Computed values

Crystal & Symmetry & Case & Theory & Remark & Result \\
\hline
amorphous 2:3:1 indium-gallium-zinc oxide & - & O atom (bonded to 1 In and 2 Ga; to 1 In, 2 Ga and 1 Zn without the defect; 3.34 Å from the defect) at interstitial H (charge -1; as a hydroxyl; nearest metals In at 2.6 Å, In at 2.7 Å, In at 2.7 Å, In at 2.8 Å and In at 2.9 Å) & LAK on r2SCAN geometries & such values missed their lab check; a learned potential made the glass; it may ionize in a larger cell; metals trap two of the electrons, and in HSE06 such forms are almost never as stable as charge +1; includes a lasting rearrangement of the glass & C_Q (e²qQ/h) of ¹⁷O 4.60 MHz \\
reaction of the F⁻ anion with AlF$_{2}$(H$_{2}$O)–NHAl(OH)$_{2}$(H$_{2}$O) (model compound for AlN) that cleaves the Al–N linkage in water & - & 3 further explicit waters, etchant at 1 mol/L, a path on which the metal first binds the new group & ωB97M-V/C-PCM//B3LYP-D4 & this method missed its lab check; the change with temperature is unreliable; the metal has fewer neighbors than in many solids, so may react far more easily than its film; the metal may hold too few waters; ωB97M-V's barriers on metals are below measured ones; forms with a further bridge, which can be much lower, were left out & log₁₀(k$_{TST}$/s⁻¹) per bond (80 °C, [etchant] = 1 M) 5.9 \\
first intermediate in the aqueous cleavage of the Si-C bond of SiF3-CH2SiH3 (a cluster model of SiC or SiCO) by water (helped by ethylenediamine) & - & 3 further explicit waters, etchant at 1 mol/L, associative path; at this point: adduct & ωB97M-V/SMD//B3LYP-D4 & - & Wiberg bond index of the Si–C bond to the leaving group 0.75; q$_{IAO}$(central Si) 1.89 e; IAO charge q(C) of the leaving atom -1.12 e; bond order (Wiberg) of the new Si–O linkage 0.72 \\
β-Ga$_{2}$O$_{3}$ & - & complex of Ca substituting for Ga and Ge substituting for Ga ($\mathrm{Ca_{Ga}}$–$\mathrm{Ge_{Ga}}$), charge +1, spin 1/2, on the Ga site with 4 O at a mean 1.84 Å and the Ga site with 6 O at a mean 2.00 Å, about C1 symmetry, nucleus: Ga with 6 O at 1.93 to 2.07 Å, 2.07 Å from the atom with the most spin & PBEsol on HSE06 geometries & - & nuclear quadrupole coupling constant (NQCC) of gallium-69 10.2 MHz; Voronoi spin population of the atom -0.004 electrons \\
α-Al$_{2}$O$_{3}$ & - & complex of F substituting for O and an O vacancy defect ($\mathrm{F_{O}}$–$\mathrm{Vac_{O}}$), net spin 0 μB at charge -1 and 1 μB at charge -2 & DD-r2SCAN + one-dimensional multiphonon theory with HSE06 coupling & a lower electronic state was found; the same atoms are lower as another defect; such values missed their lab check badly, and real capture can be far faster & direct multiphonon electron capture cross-section at 300 K, charge state -1 3.6e-17 cm² \\
single Sb adatom on the Rh(110) surface & - & - & transition-state theory on PBEsol & the same calculation in r2SCAN+rVV10 missed its lab check on barriers; the prefactor is assumed, and may be tenfold off & Γ$_{ex}$ per path for adatom exchange with a surface atom at 25 °C 5.3e-08 s⁻¹; Γ$_{ex}$ per path for adatom exchange with a surface atom at 100 °C 0.00044 s⁻¹; Γ$_{ex}$ per path for adatom exchange with a surface atom at 250 °C 13 s⁻¹; Γ$_{ex}$ per path for adatom exchange with a surface atom at 400 °C 3900 s⁻¹ \\
interfacial Mn in the Cu(111)/SiO$_{2}$(0001) coincidence interface (crystalline SiO$_{2}$, α-quartz structure, O-terminated) & - & one solute atom per 0.66 nm², matched at 4:1 surface cells, rotated by 0°, SiO2 strained by 2.8% and 2.8% & RPBE & not checked against measurements; an idealized interface, with no sites tried inside the SiO2 & solute segregation energy to the lowest-energy site from a substitutional site in bulk Cu (negative if bound) -0.89 eV \\
amorphous In-Ga-Zn oxide (In:Ga:Zn = 1:3:6) & - & hydroxyl's O at interstitial H (charge +1) & r2SCAN with half a core hole & such values missed their lab check; a learned potential made the glass; some sites aren't minima in HSE06; some sites include a lasting rearrangement of the glass & site-averaged O K-edge onset shift ΔE$_{onset}$ (31 sites, relative to the same atom in the defect-free cell) 2.04 eV; lowest value over 31 sites of the oxygen K-edge X-ray absorption onset shift, referenced to the same atom without the defect 1.04 eV; maximum signed shift among 31 sites of the O K-edge NEXAFS onset from that of the same atom in the defect-free cell 2.58 eV; SD (1σ) of the shift in O K-edge XANES onset energy over 31 sites 0.40 eV; mean change in the oxygen K-edge X-ray absorption onset energy of the same atom on introducing the defect (7 sites coordinated to 1 Ga and 1 Zn) 1.98 eV; mean change in the oxygen K-edge X-ray absorption onset energy of the same atom on introducing the defect (3 sites coordinated to 1 Ga and 2 Zn) 2.13 eV \\
initially bare amorphous HfO2, then modified (O replaced by 2 Br: 0.8 per nm²) & - & recoil ejection of Hf from the surface, kick along the outward normal to the Hf atom, which has 5 Hf-O and 1 Hf-Br bonds to the surface and lies 1.65 Å below the highest atom, 1.19 nm² cell at 0 K, one trajectory after a recoil of 19.2 eV, the departing fragment being the kicked atoms with any ligands that hung on them, less any that have broken away & r2SCAN molecular dynamics & a learned potential made the glass & upward displacement of the departing fragment at t = 109.49 fs 3.50 Å; upward displacement of the departing fragment at t = 145.04 fs 4.00 Å; upward displacement of the departing fragment at t = 184.38 fs 4.53 Å; upward displacement of the departing fragment at t = 212.8 fs 5.00 Å; upward displacement of the departing fragment at t = 244.82 fs 5.50 Å; upward displacement of the departing fragment at t = 286.74 fs 6.02 Å \\
a free-standing (111) film of 6 cation layers cut from polar orthorhombic (Pca21) ZrO2 & - & polar axis c, with 1 × (OH⁻ added on the positive face and H⁺ added on the negative face), doped with 1 Sr for Zr and 1 O vacancy per 46 Å² cell, dopants in the outermost cation layer at the polarization's positive face & LDA on r2SCAN+rVV10 geometries & not checked against measurements; includes a lasting rearrangement of the host; sensitive to the arrangement of H & vacuum-level offset of the doped film minus that of the undoped film (positively polarized surface relative to negatively polarized surface) -0.84 eV \\
β-Si$_{3}$N$_{4}$ & P6$_{3}$/m, hexagonal & complex of Hf substituting for Si and a N vacancy defect ($\mathrm{Hf_{Si}}$–$\mathrm{Vac_{N}}$), on the N site with 3 Si neighbours at a mean 1.74 Å, net spin 1 μB at charge -2 and 0 μB at charge -3 & HSE06 + one-dimensional multiphonon theory & the repulsion is overstated; such values missed their lab check badly, and real capture can be far faster & direct multiphonon electron capture cross-section at 300 K, charge state -2 1.9e-21 cm²; direct multiphonon electron capture cross-section at 150 K, charge state -2 3.8e-23 cm²; direct multiphonon electron capture cross-section at 450 K, charge state -2 1.3e-20 cm²; direct multiphonon rate coefficient for electron capture at T = 300 K into the defect with initial charge q = -2 2.6e-14 cm³/s; thermal activation energy of σ$_{n}$ near 300 K, electron capture at q = -2 0.13 eV \\
amorphous InZnO_x (In/Zn = 1/1) & - & Zn atom (with a share of the trapped electrons; neighbours O at 1.98, 2.01 and 2.03 Å; nearest metal In at 2.61 Å; 2.52 Å from the defect) at interstitial H (charge -1; as a hydroxyl; nearest metals Zn at 2.3 Å, In at 2.5 Å, Zn at 2.5 Å, Zn at 2.7 Å and In at 3.0 Å) & r2SCAN & not checked against measurements; a learned potential made the glass; it may ionize in a larger cell; metals trap two of the electrons, and in HSE06 such forms are almost never as stable as charge +1; includes a lasting rearrangement of the glass; without the cell's charged background, about 0.2 eV higher per unit of positive charge; with the core hole its sign may differ & Zn 1s XPS binding energy shift (initial-state approximation) referenced to the mean of all Zn sites in the defect-free film 0.70 eV; initial-state contribution to the Zn 1s binding energy shift, referenced to the same atom with no defect present 0.64 eV \\